[r²SCAN, harmonic] Ti3PtC2 in P63/mmc, element: Pt, at: M: root-mean-square displacement of Pt along one axis at 0 K by r2SCAN = 0.0356 Å, root-mean-square displacement of Pt along one axis at 298 K by r2SCAN = 0.094 Å